non-crystalline HfO2 with 6.7 surface OH groups per square nanometer, reaction [C2H5O]* + Hf(MeCp)2Me(OMe) → Me* + [C2H5O]Hf(MeCp)2(OMe) (Hf(MeCp)2Me(OMe) = methoxo(methyl)bis(methylcyclopentadienyl)hafnium) at a full inhibitor layer of ethanol (bound by EtOH + OH* → C2H5O* + H2O; 5.9 per nm²), 1.19 nm² cell, gas at 10 Pa
functional: transition-state theory on HSE06-D3(BJ)//r²SCAN+rVV10
remark: not checked against measurements; a higher saddle may lie on the way; one patch of a glass that a learned potential made; with estimated vibrations
log10 of the net rate per site in s⁻¹, ignoring competing reactions (150 °C): -38.1
log10 of the net rate per site in s⁻¹, ignoring competing reactions (250 °C): -31.6
log10 of the net rate per site in s⁻¹, ignoring competing reactions (350 °C): -27.2

bare Ru(0001), reaction Rh(acac)3 → Rh(acac)2* + acac* (Rh(acac)3 = tris(acetylacetonato)rhodium), 1.57 nm² cell, gas at 10 Pa
functional: transition-state theory on rev-vdW-DF2//r²SCAN+rVV10
remark: this method missed its lab check on sticking probabilities; crowded by its periodic images; from a constrained structure, not a true saddle; the adsorbed molecule has a nearly broken bond; the product can fall back, so it assumes a further step that takes 1 s; with estimated vibrations
log10 of the net rate per site in s⁻¹, ignoring competing reactions (150 °C): 2.2
log10 of the net rate per site in s⁻¹, ignoring competing reactions (250 °C): 2.5
log10 of the net rate per site in s⁻¹, ignoring competing reactions (350 °C): 2.2
log10 of the net rate per site in s⁻¹, ignoring competing reactions (450 °C): 2.0

non-crystalline SiO2 with 4.1 surface OH groups per square nanometer, reaction O-H* + LaCp3 → O-La(C5H5)2* + CpH (LaCp3 = tris(cyclopentadienyl)lanthanum) at a full inhibitor layer of (dimethylamino)trimethylsilane (bound by SiMe3(NMe2) + H* → SiC3H9* + C2H7N; 2.8 per nm²), 1.45 nm² cell, gas at 10 Pa
functional: transition-state theory on rev-vdW-DF2//r²SCAN+rVV10
remark: not checked against measurements; a spectator ligand has slipped on or left its metal; one patch of a glass that a learned potential made; the slab has a lower form; with estimated vibrations
log10 of the net rate per site in s⁻¹, ignoring competing reactions (150 °C): -27.8
log10 of the net rate per site in s⁻¹, ignoring competing reactions (250 °C): -22.8
log10 of the net rate per site in s⁻¹, ignoring competing reactions (350 °C): -19.4

clean (110) facet of W, reaction AlEt3 → C6H14Al* + H* (by C-H scission; AlEt3 = triethylaluminium) at a full inhibitor layer of butanethiol (bound by BuSH → C4H9S* + ½ H2; 6.1 per nm²), 1.48 nm² cell
functional: rev-vdW-DF2//r²SCAN+rVV10
remark: not checked against measurements; from a constrained structure, not a true saddle
transition-state energy (relative to the separated reactants): 3.47 eV
activation barrier (from the adsorbed state): 3.94 eV
shift of the transition-state energy by the inhibitor (inhibited less uninhibited surface, each at its best site): 5.38 eV

TiN(111) with θ(O) = 1 at the next N sites and θ(H) = 1/3 on top of the O, dimethylbis(methylcyclopentadienyl)hafnium adsorbed, 1.62 nm² cell
functional: transition-state theory on rev-vdW-DF2//r²SCAN+rVV10
remark: not checked against measurements
Arrhenius activation energy of molecular desorption (250 °C): 0.80 eV
log10 of the rate constant of molecular desorption in s⁻¹ (150 °C): 7.9
log10 of the rate constant of molecular desorption in s⁻¹ (250 °C): 9.8
log10 of the rate constant of molecular desorption in s⁻¹ (350 °C): 11.0
log10 of the rate constant of molecular desorption in s⁻¹ (450 °C): 11.8

clean (111) facet of Cu, reaction Hf(NMe2)4 → Hf(NMe2)3* + NMe2* (Hf(NMe2)4 = tetrakis(dimethylamido)hafnium) at a full inhibitor layer of 1,3-diisopropylimidazol-2-ylidene (bound by IiPr → IiPr*; 1.3 per nm²), 1.48 nm² cell, gas at 10 Pa
functional: transition-state theory on optB88-vdW//r²SCAN+rVV10
remark: not checked against measurements; an unconfirmed saddle; the inhibitors move aside, over an unknown barrier; with estimated vibrations
log10 of the rate constant of the reaction from the adsorbed state in s⁻¹ (250 °C): -18.0